Calculated properties

Crystal; Symmetry; System; Theory; Remark; Work function φ [eV]
Ga10PdLa2; -; slab model of the (101) surface, roughly 13 angstroms thick, using the ordered phase's crystallographic axes, outermost gallium atoms replaced by indium; HSE12s; -; 4.0
IrZr2 (1 0 1) surface; I4/mcm; 10.6 Å thin film; DFT-r2SCAN; -; 3.7
Al3CoRu2 (1 0 0) surface; P4/nmm; 8.3 Å thin film; DFT-r2SCAN; -; 4.8
Al3Zn2Y3 (1 1 0) surface; Cmcm; 8.1 Å thin film; DFT-HSE06; -; 3.2
Cu2Ag (1 1 0) surface; I4/mmm; 9.6 Å thin film; r2SCAN+SOC; -; 4.3
ErCo2Si2; I4/mmm; (100) surface, 3.8 Å film; DFT-PBEsol; -; 4.2
SrNi2Ga2; P4/nmm; (100) surface, 8.4 Å film; DFT-PBEsol; -; 3.6
Ga3MgCa (1 0 0) surface; I-4m2; 8.5 Å thin film; r2SCAN+D4; -; 3.8
CuAu8 (0 0 1) surface; I4/mmm; 3.9 Å thin film; DFT-PBEsol; doubtful; 5.2
TiZr2N (1 0 0) surface; Immm; 4.9 Å thin film; DFT-r2SCAN; -; 2.9
Y2Ge5 (1 0 0) surface; Pmmn; 3.9 Å thin film; r2SCAN+rVV10; -; 4.3
BiNaK2 (10-10) surface; P63/mmc; 14.8 Å thin film; HISS; -; 2.6
AlLa2Si (0 1 0) surface; Pmc21; 12.1 Å thin film; r2SCAN+rVV10+SOC; -; 3.4
Sn3AuSb (0 0 1) surface; P21/c; 11.9 Å thin film; r2SCAN+rVV10; -; 4.3
Ga; -; slab model of the (010) surface, ≈12 Å thick, Ga → Al substitution at the outermost Ga sites; DFT-PBEsol; -; 4.3
InGeTe3 (1 0 0) surface; P21/m; 11.1 Å thin film; DFT-r2SCAN; -; 4.8